First-principles data

Formula & Space group & Case & Functional & Remark & Result & experiment \\
\hline
LiAu3 & Pm-3m & on the lattice of NiAu3 & RPBE & doubtful & electronic DOS in a window of about ±0.2 eV centered on the Fermi energy 0.330 states/eV per atom; mean carrier speed at the Fermi energy 7.727 10⁵ m/s & - \\
NbPt₂Se₆ & C2/m & - & LDA & - & electronic DOS in a window of about ±0.2 eV centered on the Fermi energy 0.622 states/eV per atom & - \\
GaAl₂ & I4/mmm & external pressure of 4 GPa & PBE & - & electronic DOS in a window of about ±0.2 eV centered on the Fermi energy 0.337 states/eV per atom; mean carrier speed at the Fermi energy 13.43 10⁵ m/s & - \\
Hf₂Ag & I4/mmm & - & PBE+SOC & - & electronic DOS in a window of about ±0.2 eV centered on the Fermi energy 0.425 states/eV per atom; mean carrier speed at the Fermi energy 4.524 10⁵ m/s & - \\
ordered Hf₀.₄Zr₀.₂Ti₀.₄N & I4/mmm & +0.75% (001) biaxial strain & LDA & - & electronic DOS in a window of about ±0.2 eV centered on the Fermi energy 0.398 states/eV per atom & - \\
ordered Hf₀.₅Zr₀.₅N & P3̄m1 & uniaxially strained by +0.75% along [112̄0] & r2SCAN & - & electronic DOS in a window of about ±0.2 eV centered on the Fermi energy 0.259 states/eV per atom; total energy per atom referenced to zero strain 0.911 meV atom⁻¹; longitudinal stress in uniaxial tension (+) or compression (−) 3.536 GPa & - \\
hcp elemental rhodium & P6₃/mmc & - & r2SCAN & - & electronic DOS in a window of about ±0.2 eV centered on the Fermi energy 1.606 states/eV per atom & - \\
MnP-type nickel monosilicide & Pnma & - & WC & - & electronic DOS in a window of about ±0.2 eV centered on the Fermi energy 0.287 states/eV per atom & - \\
SrLuAl₄Ge₄ & P2/m & under biaxial strain of +2.4% in the (001) plane, other dimensions fixed & PBEsol & - & electronic DOS in a window of about ±0.2 eV centered on the Fermi energy 0.241 states/eV per atom & - \\
V & Im-3m & - & PBEsol & - & electronic DOS in a window of about ±0.2 eV centered on the Fermi energy 1.732 states/eV per atom; mean carrier speed at the Fermi energy 4.037 10⁵ m/s; orientationally averaged unscreened plasma frequency 8.316 eV; mean ρ0 × λ over crystal directions 3.405 10⁻¹⁶ Ω m² & plasma energy = 5.2 eV \\
TiMoAl4 & F222 & - & vdW-DF2 & - & electronic DOS in a window of about ±0.2 eV centered on the Fermi energy 1.123 states/eV per atom; spin polarization P close to the Fermi level 0.34 %; maximum site-projected spin moment 0.149 μB & - \\
TaNb₂TiC₃ & R3m & - & PBEsol & - & electronic DOS in a window of about ±0.2 eV centered on the Fermi energy 0.517 states/eV per atom & - \\